Computed values

At the hybrid DFT (HSE06) level, Ti3CaO7 in Pnma shows a computed VBM–CBM gap of 4.64 eV.
At the r²SCAN+U level, Ca2WO5 in P21/c shows a bulk elastic modulus of 123 GPa.
According to DFT (r2SCAN), RuNbP in Pnma has a bulk elastic modulus of 267 GPa.
According to DFT (r2SCAN), Zr40Si10N19Cl in Cm (ISPIN = 1) has a ΔH_f of -1.38 eV/atom.
According to r²SCAN+rVV10, Sr3Co2O6 in R-3c has a density of 5.78 g/cc, an energy relative to the most stable decomposition products of -13 meV/atom and a cohesive energy per atom of 5.35 eV/atom.
At the the study of a defect (r²SCAN, against HSE06's band edges, with one trapped carrier's self-interaction removed) level, Li on Hg's site in Mg3HgS4 in P-43m shows an E_form (mid-gap Fermi level, growth conditions favoring the defect) of 0.48 eV.
At the r²SCAN+rVV10 level, Gd2Rb2Sb2Se9 in C2/m shows a density of 5.51 g/cc, an energy relative to the most stable decomposition products of -14 meV/atom and a cohesive energy per atom of 3.87 eV/atom.
According to DFT (r2SCAN), InAu2Ba2 in C2/c has a density of 8.49 g/cc, an energy relative to the most stable decomposition products of 28 meV/atom, a cohesive energy per atom of 3.39 eV/atom and a DOS(E_F) of 0.62 per eV per atom.